First-principles data

formula & symmetry & case & theory & gap of the paramagnet by DMFT [eV] & paramagnet's largest lasting local moment along one axis by DMFT [μB] & largest instantaneous local moment along one axis by DMFT [μB] \\
\hline
Hg3MnSe4 & P-43m & double counting: following, kelvin: 600 & PBEsol+DMFT at 600 K, paramagnetic & 0.2 & 4.8 & 4.79 \\
MgMnCl4 & P2/c & double counting: following, kelvin: 600 & PBEsol+DMFT at 600 K, paramagnetic & 5.4 & 4.9 & 4.88 \\
TlCoCl3 & P63/mmc & double counting: following, kelvin: 600 & PBEsol+DMFT at 600 K, paramagnetic & 3.4 & 2.9 & 2.88 \\